{"compound": "ordered Nb0.6Ta0.4N", "space_group": "No. 8", "method": "PBEsol", "N(E) within ~0.4 eV of EF [states/eV per atom]": 0.135}
{"compound": "Ti4MoRu3", "space_group": "No. 123", "system": "neutral molybdenum vacancy (VMo), 32 atoms per supercell", "method": "PBEsol", "N(E) within ~0.4 eV of EF [states/eV per atom]": 0.552}
{"compound": "Ti2NbGe2", "space_group": "No. 127", "system": "neutral niobium vacancy (VNb), 40 atoms per supercell", "method": "vdW-DF-cx", "N(E) within ~0.4 eV of EF [states/eV per atom]": 0.614}
{"compound": "Zr6NbRh5", "space_group": "No. 12", "system": "titanium-for-zirconium substitution (TiZr) (next to 2 Nb and 6 Rh), 1 in every 12 substituted", "method": "PBEsol", "N(E) within ~0.4 eV of EF [states/eV per atom]": 0.763}
{"compound": "ordered Hf0.5Ti0.5F3", "space_group": "No. 225", "system": "oxygen-for-fluorine substitution (OF), 4.17% O doping", "method": "PBEsol", "N(E) within ~0.4 eV of EF [states/eV per atom]": 0.425, "electron spin polarization in an energy window around EF [%]": 97.63, "net spin magnetisation per cell [Bohr magnetons]": 7, "maximum local spin moment [Bohr magnetons]": 1.282}
{"compound": "NiCu2Al", "space_group": "I4/mmm", "method": "rev-vdW-DF2", "N(E) within ~0.4 eV of EF [states/eV per atom]": 0.427}
{"compound": "Sn2Si3", "space_group": "Cm", "system": "neutral Si vacancy (site 2 of 6), 30-atom cell", "method": "PBEsol", "remark": "doubtful: a label or description may not fit the structure that was computed", "N(E) within ~0.4 eV of EF [states/eV per atom]": 0.190}
{"compound": "Pd4NiCuSn2", "space_group": "No. 47", "method": "r2SCAN+rVV10", "N(E) within ~0.4 eV of EF [states/eV per atom]": 0.376}